First-principles data

C12H2AgBr2N4 (space group P-1, #2) | r²SCAN+rVV10 | shortest C–H distance: 1.08 Å | shortest C–N distance: 1.16 Å | nearest-neighbour C–C distance: 1.37 Å | shortest C–Br distance: 1.89 Å | shortest Ag–N distance: 2.18 Å
strontium gallium nitride Sr6GaN (space group C2/m, #12) | r²SCAN+rVV10 | shortest Sr–N distance: 2.61 Å | shortest Sr–Ga distance: 3.27 Å
niobium nickel germanide NbNiGe (space group Pnma, #62) | r²SCAN | shortest Ni–Ge distance: 2.33 Å | shortest Nb–Ge distance: 2.68 Å
titanium tantalum oxide TiTa2O6 (space group C2/m, #12) | r²SCAN+U | shortest Ta–O distance: 1.91 Å | shortest Ti–O distance: 1.98 Å
O2Sb2Se3Sr2 (space group C2/m, #12) | r²SCAN | shortest Sb–O distance: 1.96 Å | shortest Sr–O distance: 2.48 Å | shortest Sb–Se distance: 2.83 Å
CePdTl intermetallic (space group P-62m, #189) | r²SCAN | shortest Pd–Tl distance: 2.86 Å | shortest Ce–Pd distance: 3.11 Å
η-N2Ti3 (space group R-3m, #166) | r²SCAN | shortest Ti–N distance: 2.08 Å
lanthanum vanadium oxide La11V4O26 (space group P-1, #2) | r²SCAN | shortest V–O distance: 1.69 Å | shortest La–O distance: 2.29 Å
GaH8N4Na (space group P21/c, #14) | r²SCAN+rVV10 | shortest N–H distance: 1.01 Å | shortest Ga–N distance: 1.92 Å | shortest Na–N distance: 2.38 Å
BaF5Sb (space group Pbcm, #57) | r²SCAN | shortest Sb–F distance: 1.99 Å | shortest Ba–F distance: 2.66 Å
O8SiZr3 (space group I-42m, #121) | r²SCAN | shortest Si–O distance: 1.66 Å | shortest Zr–O distance: 2.03 Å
nickel platinum oxide NiPt2O6 (space group P-31m, #162) | r²SCAN | shortest Pt–O distance: 1.98 Å | shortest Ni–O distance: 2.04 Å
AsP3Si2Zn2 (space group C2, #5) | r²SCAN | shortest Si–P distance: 2.26 Å | shortest Si–As distance: 2.35 Å | shortest Zn–P distance: 2.36 Å
scandium bismuth sulfide Sc4BiS2 (space group Cmcm, #63) | r²SCAN | shortest Sc–S distance: 2.50 Å | shortest Sc–Bi distance: 2.94 Å
calcium aluminum oxide Ca4Al6O13 (space group I-43m, #217) | r²SCAN | shortest Al–O distance: 1.75 Å | shortest Ca–O distance: 2.26 Å
Ag2In2S3Se (space group C2, #5) | r²SCAN+rVV10 | shortest In–S distance: 2.48 Å | shortest Ag–S distance: 2.52 Å | shortest In–Se distance: 2.58 Å